When the etch step CH3Cl(g) → CH3 (on 1 O) + Cl (on 1 Hf) (CH3Cl breaking its C-Cl bond) on bare a-HfO$_2$ (1.19 nm² cell) is calculated with transition-state theory on rev-vdW-DF2//r2SCAN+rVV10 (remark: not checked against measurements; one patch of a glass that a learned potential made), the base-10 logarithm of the forward rate per unoccupied site in s⁻¹, from the gas at 1 Torr, 250 °C is -2.5, the base-10 logarithm of the forward rate per unoccupied site in s⁻¹, from the gas at 1 Torr, 600 °C is -0.7, the log10 of the rate constant (s⁻¹) from the adsorbed state at 25 °C is -9.2, the log10 of the rate constant (s⁻¹) from the adsorbed state at 250 °C is 0.1 and the log10 of the rate constant (s⁻¹) from the adsorbed state at 600 °C is 5.0. When tetragonal (P42/nmc) Hf0.5Zr0.5O2 with Ba on 6.25% of the cation sites and compensating vacancies on 3.12% of the O sites (clamped to the polar phase's (001) plane at +2% biaxial strain, in its own lowest orientation, one quasi-random Hf15Zr15Ba2O62 cell) is calculated with DFT-r2SCAN (remark: the same calculation in r2SCAN+rVV10 missed its lab check; the tetragonal cell is distorted, and is tetragonal only on average), the ⟨ε^S⟩, static relative permittivity is 31.2, the clamped static out-of-plane κ for a fourfold axis lying in the film plane is 36.9, the minimum principal value of the static relative permittivity tensor at fixed strain is 23.5, the intermediate principal component of the static permittivity tensor (clamped) is 31.9 and the ε$_{max}$^S (static, largest principal value) is 38.2. We ran r2SCAN+rVV10 on HfI4 adsorbed on a-Si$_3$N$_4$ with an areal density of 4.3 per nm² for NH$_2$ and 4.3 per nm² for NH (1.16 nm² cell) (remark: not checked against measurements; includes a surface proton's move; one patch of a glass that a learned potential made; the slab has a lower form) and found that its adsorption energy for molecular (undissociated) adsorption, negative if favorable is -2.29 eV. When the gas-phase oxidative addition RhCl(CO)2 + H2O → RhH(OH)Cl(CO)2 is calculated with transition-state theory with Eckart tunneling on ωB97M-V//ωB97X-D3(BJ) (remark: this method missed its lab check on rates; may be far slower at low pressure), the log10(k$_∞$/cm³ molecule⁻¹ s⁻¹) at 100 °C is -24.2, the log10(k$_∞$/cm³ molecule⁻¹ s⁻¹) at 200 °C is -22.0, the log10(k$_∞$/cm³ molecule⁻¹ s⁻¹) at 300 °C is -20.5 and the log10(k$_∞$/cm³ molecule⁻¹ s⁻¹) at 400 °C is -19.4. When the gas-phase dissociative ionization e⁻ + SiH2(NsBu2) → SiH(NsBu2)⁺ + H + 2 e⁻ is calculated with r2SCAN-D4//ωB97X-D3(BJ) (remark: not checked against measurements), the thermodynamic energy threshold E$_{thr}$ at 0 K is 9.57 eV. We ran r2SCAN + Landauer transport on N_i in bcc Mo at the asymmetric Σ75 GB (3 $\bar{4}$ 0)/(2 $\bar{1}$1 10), 52.2° (site ranked 3 of 147 from the most stable by a learned potential, 0.67 solute atoms per nm²) (remark: this method missed its lab check on pure metals' clean boundaries) and found that its ΔRA relative to the clean boundary is 0.014 fΩ m², its resistance-area product is 0.958 fΩ m², its mean probability of electron backscattering into the (3 $\bar{4}$ 0) grain for incidence from that grain is 53.4 %, its mean probability of electron backscattering into the (2 $\bar{1}$1 10) grain for incidence from that grain is 52.7 % and its ballistic Landauer conductance per unit area is 0.5533 ×10¹⁵ S/m². We ran r2SCAN+rVV10 on Hf$_{0.5}$Zr$_{0.5}$O$_2$ (polar orthorhombic Pca2₁) doped with Zn on 6.25% of the cation sublattice and charge-balanced by vacancies on 3.12% of O sites (stress-free, one quasi-random Hf15Zr15Zn2O62 cell, single domain, axis 1 the long one and 3 along the polarization as counted from fluorite) (remark: not checked against measurements) and found that its elastic stiffness C$_{44}$ is 74 GPa, its elastic stiffness C$_{55}$ is 76 GPa and its elastic stiffness C$_{66}$ is 102 GPa. We ran DFT-r2SCAN on a Ga atom (bonded to 5 O; 2.14 Å from the defect) at an O vacancy holding one H (charge +1; as H on metal; the missing O was bonded to 3 Ga; nearest metals Ga at 1.6 Å, Ga at 2.1 Å, Ga at 2.7 Å, Ga at 2.8 Å and In at 3.3 Å) in InGaZnO$_4$ quenched into the amorphous state at 3 K ps⁻¹ (remark: not checked against measurements; a learned potential made the glass; includes a lasting rearrangement of the glass; without the cell's charged background, about 0.2 eV higher per unit of positive charge; with the core hole its sign may differ) and found that its initial-state Ga 1s core-level shift (CLS) from the mean Ga binding energy in the defect-free film is 0.14 eV and its initial-state Ga 1s core-level shift (CLS) from the same atom's binding energy in the pristine structure is 0.05 eV. We ran r2SCAN+rVV10 on the band of the scissor of AsH2 bonded to Ge (one mode per cell) at the reacting site after the step AsH3(g) → AsH2* + H* (at neighbouring atoms of two dimers in one row (bare Ge and bare Ge)) on clean Si(001)-2×1 (2.4 nm² cell) (remark: not checked against measurements; this method's intensities are noisy on Si and Ge, and weak ones by twofold or more; the product may have lower forms) and found that its infrared intensity per cell for polarization perpendicular to the surface is 0.4 km/mol. We ran PBEsol ΔSCF on HSE06 geometries on an O atom (bonded to 2 Si at 1.62 to 1.64 Å with an angle of 124°; 6.2 Å into the amorphous SiO2 from the interface) in a stack of a-La$_2$O$_3$ on a-SiO$_2$ (remark: atoms' shifts narrowly missed their lab check; one small model of the interface; includes this model's interface dipole) and found that its O 1s binding energy shift relative to the average inside the amorphous La$_2$O$_3$ is 3.84 eV, its initial-state contribution to the O 1s core-level shift relative to the mean line inside the amorphous La$_2$O$_3$ is 1.72 eV and its ΔBE(O 1s) from final-state screening (vs. a-La$_2$O$_3$ interior average) is 2.12 eV. When the gas-phase reaction Ti(N(CH3)2)3Cp → Ti(CH3NCH2)(N(CH3)2)Cp + HN(CH3)2 is calculated with optB88-vdW//PBE0-D3(BJ) (remark: not checked against measurements), the ΔH$_{rxn}$ at 298 K is 168.5 kJ mol⁻¹. We ran B2GP-PLYP-D3(BJ)//ωB97X-D3(BJ) on gaseous Ir(NMe2) (name: (dimethylamido)iridium) (remark: not checked against measurements; a ground state's spin is unsure) and found that its IP_ad is 7.16 eV. We ran PBEsol + Boltzmann transport on C40 vanadium disilicide (P6$_2$22, #180) (remark: the same calculation in r2SCAN missed its lab check) and found that its a-axis phonon-limited resistivity at 295 K is 60.5 μΩ-cm, its c-axis phonon-limited resistivity at 295 K is 32.6 μΩ-cm and its ρ$_{ph}$,avg at 295 K (average over directions) is 47.1 μΩ-cm. When the capture of a free electron by vapor-phase TeO(OH)$_2$ with dissociation to TeO(OH)⁻ + OH is calculated with r2SCAN-D4//ωB97X-D3(BJ) (remark: not checked against measurements), the thermodynamic energy threshold E$_{thr}$ at 0 K is 1.55 eV. When O$_2$ adsorbed on the clean Al(111) surface (coverage 0.91 per nm², reacted: split into 2 × O (on Al), 1 O-O bond opened) is calculated with r2SCAN+rVV10 (remark: this method missed its lab check), the E$_{ads}$ for reactive adsorption from the gas phase (negative if exothermic) is -9.46 eV. When β-Ga$_2$O$_3$:W (C2/m, [W] = 9.5×10²⁰ cm⁻³, on 2.5% of Ga sites) (periodic array of neutral dopants, site beside 6 O, at the undoped r2SCAN lattice, no spin-orbit coupling) is calculated with LAK on r2SCAN geometries (remark: not checked against measurements; dopant states pin the Fermi level, so the carrier count is an estimate), the total moment μ$_{tot}$ per dopant is 2.93 μB, the W local moment is 2.27 μB and the magnetic moment on the atoms neighboring W is 0.12 μB.